First-principles data

At the PBE0-D3(BJ) on r2SCAN+rVV10 geometries level, the reaction B-N + CH3OH → B-OCH3 + H-N of one molecule with one B-N bond in amorphous SiBCN with 8% H (modelled as Si28B24N54C8H10) (at one 1.43 Å bond picked as typical, with the attacked B bonded to 2 N and 1 C, and the leaving N to 2 B and 1 Si at angles of 107° and 120° to the bond) (remark: the glass is a bond-switching model; this glass's gap and easiest reactions may be those of defects) shows a calculated gap of the cell at Γ (before the molecule comes) of 3.82 eV and a calculated gap of the cell at Γ (with the molecule beside it, before it reacts) of 3.84 eV.
At the r2SCAN with HSE06 band edges level, an Al-for-Mg substitution (AlMg) in ordered Mg0.125Zn0.875Se (No. 216) (ordered alloy) (remark: this method missed its lab check) shows a highest stable charge of 1 e and a lowest stable charge of 0.00 e.
According to r²SCAN, V_Si + 4 H near the Si3N4/Si(001) interface (3.8 angstroms inside the silicon from interface 1) (remark: one site in one model; not checked against measurements) has a binding energy (positive if bound) relative to 4 free H atoms (charge +1 before and after) of 11.50 eV.
At the RPBE-D3//r2SCAN+rVV10 level, Hf(NEtMe)4 adsorbed on bare MgO(100) (coverage 0.71 per nm², intact) (remark: not checked against measurements) shows an adsorption energy (negative if bound) of -2.05 eV.
At the harmonic transition-state theory on RPBE//rev-vdW-DF2 level, the reaction Mo((CH3)3CN)2(N(CH3)2)2* → Mo(CH3C(CH2)(CH3)N)((CH3)3CN)(N(CH3)2)2* + H* on Mo(321) precovered with 9.0 NH per nm² (1.67 nm² cell) (remark: the layer rearranges into a higher form than its reference, and a lower one may exist; it may split as it lands; the barrier may be far too high, as the path may not begin at the reactant's lowest pose; the search may have missed a lower arrangement of the layer; may be too fast, as any rise to the separated fragments isn't counted; the reactant is unbound in this method, so this means little) shows a log10 of the forward rate constant in s⁻¹ (200 °C) of 1.0, a log10 of the forward rate constant in s⁻¹ (300 °C) of 3.6 and a log10 of the forward rate constant in s⁻¹ (400 °C) of 5.4.
According to rev-vdW-DF2, subsurface N_i in TaSi2(10-12) (Si termination) (nitrogen overlayer of 9.8 atoms/nm² (10 per cell), most loosely bound atom at its most stable interstitial site within a depth of 2.15 Å, others left adsorbed) (remark: the layer reconstructs the surface, and other reconstructions may be lower; metastable, as a structure with a displaced host atom lies lower) has a vibrational frequency of N in the fixed host (lowest of three modes) of 453 cm⁻¹, a vibrational frequency of N in the fixed host (middle of three modes) of 645 cm⁻¹ and a vibrational frequency of N in the fixed host (highest of three modes) of 766 cm⁻¹.
At the HSE06-D3(BJ) on r2SCAN+rVV10 geometries level, one chlorine atom on suspended monolayer 1H-WSe2 with a single top-side selenium vacancy (landed via the lower side) shows a net spin moment of 1 μB and a calculated gap between the filled and empty levels at Γ (in a periodic sheet of 80 atoms) of 0.93 eV.
At the HISS level, Mg on Al's site in rhombohedral LaAlO3 (R-3c) (net spin 3 μB at charge +2 and 2 μB at charge +1) (remark: from an extrapolated curve; such values missed their lab check) shows a relaxation energy (charge +2, from the geometry of charge +1) of 1.11 eV and a Huang Rhys factor (charge +2, from the geometry of charge +1) of 30.